Calculated properties

1. thermal ALD of CuAl2 on Al-terminated θ-CuAl2(001) from [CuI]3, then Al(CH3)2Cl, then H2, doses: 10 Pa for 2 s then 100 Pa for 10 s then 100 Pa for 10 s, with 5 s purges: a mean-field microkinetic model on r2SCAN+rVV10//rev-vdW-DF2 (worse than guessing on published processes) (remark: this model missed its lab check; growth may be false or begin too cold, as the functionals may put it too far downhill; growth from the precursor alone may be false; saturation is unsure, as dense layers rebuild the surface; unlimited, CVD-like growth from an endless supply of gas, off the film's composition, with solid C favoured; the co-reactant alone keeps depositing its own metal) net Al growth per cycle (300 °C) 0.95 atoms/nm², net Cu growth per cycle (300 °C) 0.92 atoms/nm²